orthorhombic Ba4Cu [Cmce, orthorhombic] by r2SCAN+rVV10 -> ω_p 1.51 eV, rms Fermi velocity ⟨v_F²⟩^(1/2) 2.45 ×10⁵ m/s, figure of merit ρ_0λ 58.4 ×10⁻¹⁶ Ω m², minimum unscreened plasma frequency 1.23 eV, maximum plasma frequency 1.88 eV, ρλ along the most favorable axis 42.1 ×10⁻¹⁶ Ω m²
trigonal MgAg2In2 [P-3m1, trigonal] by r2SCAN meta-GGA -> ω_p 5.68 eV, rms Fermi velocity ⟨v_F²⟩^(1/2) 11.5 ×10⁵ m/s, figure of merit ρ_0λ 18.2 ×10⁻¹⁶ Ω m², minimum unscreened plasma frequency 5.41 eV, maximum plasma frequency 6.18 eV, ρλ along the most favorable axis 15.6 ×10⁻¹⁶ Ω m²